First-principles data

With r2SCAN, we obtain for AgLuOTe in P4/nmm an energy above hull of 64 meV/atom, a cohesive energy of 5.03 eV/atom, a density of 8.97 g/cm³ and a formation energy with spin-orbit coupling of -1.945 eV/atom. With r2SCAN, we obtain for Ti5TaRh6 in Immm a magnetic moment of 0.00 μB per atom. Calculations on Pd<sub>6</sub>NiCr<sub>2</sub> in Fmmm with r2SCAN yield a states at the Fermi level per eV per atom of its element (Cr 3d) of 1.03, a states at the Fermi level per eV per atom of its element (Ni 3d) of 1.29 and a states at the Fermi level per eV per atom of its element (Pd 4d) of 0.62. With r2SCAN, we obtain for AlIrRuCr in F-43m a mean Bader basin volume (Cr) of 9.1 Å³, a mean Bader basin volume (Ru) of 17.9 Å³, a mean Bader basin volume (Ir) of 21.8 Å³ and a mean Bader basin volume (Al) of 4.7 Å³.